HSE06 run on r-boron nitride finished: Nv*K* for holes (HSE06) = 16.7, mh* in the lightest direction (HSE06) = 0.64 m_e, maximum effective mass of holes over all directions with the HSE06 hybrid functional = 4.42 m_e, assured valence-band Fermi surface complexity factor Nv*K* from HSE06 = 16.7, assured hole density-of-states effective mass (HSE06) = 5.85 m_e
r2SCAN+U run on C₂CaMnO₆ (P-3, trigonal) finished: bulk modulus B0 = 41 GPa